Computed values

| formula | space group | system | method | ΔEf [eV atom⁻¹] | measured |
|---|---|---|---|---|---|
| MnGe2Se4 | Pnma | - | r2SCANh | -0.48 | - |
| Al5Si | Cmmm | - | r2SCAN | 0.10 | - |
| Y2Pt2In | P4/mbm | - | r2SCAN | -1.19 | - |
| alpha-Rh2O3 | - | - | r2SCAN | -0.90 | Rh2O3 (phase not stated): formation enthalpy -383 kJ/mol, or -0.7939 eV/atom (298 K) |
| FeSeO4 | Cmcm | - | HSE06 | -1.02 | - |
| Sr16V12O39 | P1 | - | r2SCAN+U | -2.97 | - |
| BaZnPF | P4/nmm | - | r2SCAN | -2.11 | - |
| VMoO5 | P4/n | - | r2SCAN+U+rVV10 | -2.13 | - |
| Co4Ni3 | I4/mmm | - | r2SCAN | 0.00 | - |
| Cu2GeTeSe2 | Imm2 | - | r2SCAN | -0.24 | - |
| Sr5Mn5O13 | P4/m | - | HSE06 | -2.38 | - |
| Pt2SnSb2Te | Pm | non-spin-polarized | r2SCAN | -0.54 | - |
| Fe2Ni9Cu | P4/mmm | - | r2SCAN | -0.07 | - |
| InGa2AlO6 | C2/c | - | r2SCAN | -2.30 | - |
| PrNiHg | Cmcm | - | r2SCAN | -0.41 | - |
| CsSc5Se8 | C2/m | - | r2SCAN | -1.97 | - |
| Gd3TaO7 | Cmcm | - | r2SCAN | -3.62 | - |
| LiSbS | P4/nmm | - | r2SCAN | -0.82 | - |
| BaCaZr8(PO4)12 | P-1 | - | r2SCAN+rVV10 | -3.05 | - |
| Na8Ti5O14 | P-1 | - | r2SCAN+U | -2.75 | Na8Ti5O14 (phase not stated): formation enthalpy -1750 kcal/mol, or -2.8106 eV/atom (298 K) |
| KInTe2 | I4/mcm | - | HSE06 | -0.84 | - |
| Rb2CoF4 | I4/mmm | - | r2SCAN | -2.70 | - |
| Sc6Rh7Al16 | Fm-3m | - | r2SCAN | -0.90 | - |
| MgBeSi2As4 | I-4 | - | r2SCAN | -0.31 | - |